First-principles data

According to RPBE, a neutral selenium vacancy defect in a sheet of HfSeTe (36-atom host supercell, chemical potentials taken from the elemental phases) (remark: doubtful: it includes the strain energy of another functional's geometry) has a formation energy E_f of 3.50 eV.
According to SevenNet-0 (machine-learned potential), neutral antisite titanium on the strontium sublattice in SrTiO2Se (space group P4mm) (30-atom host supercell, chemical potentials taken from the elemental phases) has a formation energy E_f of 0.67 eV.
According to r²SCAN, a neutral Mo-on-W antisite (next to 3 Mo, 1 Ta and 4 W) in TaW6Mo (space group R-3m) (32-atom cell, from the pure elements) has a formation energy E_f of -0.03 eV.
According to GGA-PBE, a neutral Ru-on-Ti antisite in TiNbRu2 (space group Fm-3m) (32-atom cell, from the pure elements) has a formation energy E_f of 1.43 eV.
At the PET-OMat-S (machine-learned potential) level, a neutral carbon vacancy defect in ScTaInC (space group P-6m2) (32-atom host supercell, chemical potentials taken from the elemental phases) shows a formation energy E_f of 2.91 eV.
At the LDA level, a neutral C-on-Si antisite in ZrSiC2 (space group R3m) (28-atom cell, from the pure elements) (remark: doubtful: it includes the strain energy of another functional's geometry) shows a formation energy E_f of 5.34 eV.
According to GGA-PBEsol, a neutral nitrogen vacancy defect in willemite-II Si3N4 (space group I-43d) (Si-rich case, periodic cell with 28 atoms) has a formation energy E_f of 3.36 eV.
At the GGA-PBE level, a neutral Te vacancy (site 1 of 4) in SnGe4STe4 (space group Cm) (30-atom cell, from the pure elements) shows a formation energy E_f of 1.82 eV.
According to RPBE, a neutral antimony vacancy defect in pyrochlore NaSbO3 (40-atom host supercell, chemical potentials taken from the elemental phases) (remark: doubtful: it includes the strain energy of another functional's geometry) has a formation energy E_f of 11.21 eV.
At the MACE-MPA-0 (machine-learned potential) level, neutral antisite cadmium on the zinc sublattice (site 1 of 2) in CdHgZn2S4 (space group P3m1) ((0001) biaxial strain ε = +2.4%, 32-atom cell, relative to the pure elements) shows a formation energy E_f of 0.24 eV.
At the MACE-MPA-0 (machine-learned potential) level, a neutral Y-on-Sc antisite in Y2ScAlN4 (space group R-3m) (32-atom cell, from the pure elements) shows a formation energy E_f of 0.85 eV.
According to MACE-MPA-0 (machine-learned potential), a neutral nitrogen vacancy defect (site 1 of 4) in GeSi2N4 (space group Cc) (28-atom host supercell, chemical potentials taken from the elemental phases) has a formation energy E_f of 3.28 eV.